Calculated properties

| Formula | Symmetry | Functional | Reciprocal of the direction-averaged inverse hole effective mass [mₑ] |
|---|---|---|---|
| Tl6MoO12 | R-3, rhombohedral | DFT (r2SCAN) | 3.030 |